DFT results

| formula | system | theory | remark | E_seg at the most favorable segregation site, relative to a substitutional site in bulk Ru (negative if bound) [eV] |
|---|---|---|---|---|
| manganese impurity at the CSL Σ7 (21-30)[0001] symmetric tilt boundary in close-packed hexagonal ruthenium | area per solute atom of 0.61 nm² | PBEsol | the same calculation in r2SCAN missed its lab check | -0.16 |